{"compound": "amorphous phase of SiO₂", "system": "reaction Si-O + HF → Si-F + H-O of one molecule with one Si-O bond, lowest of all such bonds tested", "method": "r2SCAN+rVV10", "remark": "barely checked against measurements; a learned potential made the glass; probably about 0.2 eV too low, to judge by coupled cluster on molecules", "relative TS energy ΔETS (w.r.t. the gas-phase reactant and guest-free glass) [eV]": 0.44}
{"compound": "reaction Al(C2H5)(EtCp)* → Al(EtCp)* + C2H5* on Al/Ni-terminated NiAl(110)", "method": "harmonic transition-state theory on optB88-vdW//rev-vdW-DF2", "remark": "the same calculation in rev-vdW-DF2 missed its lab check on barriers", "base-10 logarithm of the forward reaction rate constant in s⁻¹ at 200 °C": 9.1, "base-10 logarithm of the forward reaction rate constant in s⁻¹ at 300 °C": 9.6, "base-10 logarithm of the forward reaction rate constant in s⁻¹ at 400 °C": 9.9, "log10 kb (s⁻¹ per site, unit coverages) at 300 °C": 9.1}